{"formula": "otherwise adsorbate-free Si(001)(2×1)", "case": "band of the scissor of SiH2 bonded to two Si (one mode per cell) at the reacting site before the step SiH2* → Si* + H2(g) (bridging the two atoms of one dimer (Si and Si)), lateral cell size 2.4 nm²", "xc": "DFT-PBEsol", "remark": "not checked against measurements; rough, from few k-points", "in-plane infrared intensity I_x + I_y per cell [km/mol]": 1.5}